compound	space group	case	theory	remark	substitution energy E_sub [eV]
tetragonal SnZnCu2Se4	I-42m	Pt_Sn defect, 1 in 4	r²SCAN	-	1.6
ZrTiSe4	P2/m	Li substituting for Ti, 1 in 4	rVV10	-	2.6
Sr3Sc4O9	R3	K substituting for Sr (site 3 of 3), 1 in 6	LDA	doubtful: it includes the strain energy of another functional's geometry	4.4
tetragonal HfO2	-	Ce_Hf defect, 1 in 8	PBEsol	doubtful: two programs disagree under PBEsol	0.7
cubic Ga7Hf	Fm-3m	Sn_Ga defect (next to 12 Ga), 1 in 28	r²SCAN	-	0.6
Ba3HfTi2O9	P-3m1	V substituting for Ti, 1 in 4	r²SCAN	doubtful: the cell's symmetry or starting geometry may have kept it from a lower structure	2.5
Ga3Al2As3Sb2	C2	Se substituting for As (next to 4 Al), 1 in 9	HSE06	doubtful	0.7
B3 ZnO	-	Cd_Zn defect, 1 in 16	r²SCAN	-	1.1
hexagonal AlTa2ZrC2	P63/mmc	Hf_Zr defect, 1 in 8	r²SCAN	-	-0.1
hexagonal AlCrLa3S7	P63	Se_S defect (site 1 of 3), 1 in 14	MACE-MPA-0 (machine-learned potential)	-	0.5
spinel Ga2ZnO4	-	Sc_Ga defect, 1 in 8	r²SCAN	-	-3.8
Ba2TiRuO6	I4/mmm	Sr substituting for Ba, 1 in 6	PET-OMat-S (machine-learned potential)	-	-0.3